r2SCAN on r2SCAN+rVV10 geometries predicts that reacted H2S (split into SH (on Hf) and H (on O)) on hydroxylated monoclinic (-111) HfO2 with surface densities of 2.3 × 10¹⁴ cm⁻² terminal OH, 2.3 × 10¹⁴ cm⁻² bridging OH and 2.3 × 10¹⁴ cm⁻² H2O (coverage 0.76 per nm²) (remark: other products may be lower) has a ΔVL on adsorption with respect to the adsorbate-free substrate of 0.31 eV.